Computed values

* hexagonal AuAg$_3$Ca$_3$P$_2$ [No. 189]: r2SCAN E$_{form}$ -0.74 eV atom⁻¹
* monoclinic MoO$_3$·H$_2$O [No. 5]: r²SCAN+rVV10 E$_{form}$ -1.64 eV atom⁻¹ [experimental value: MoO3(H2O) (phase not stated): formation enthalpy = -1075 kJ/mol, or -1.592 eV/atom (298 K)]
* hexagonal MoScC$_2$ [No. 194]: PBEsol E$_{form}$ -0.45 eV atom⁻¹
* tetragonal Pd$_2$Ti [No. 139]: r2SCAN E$_{form}$ -0.65 eV atom⁻¹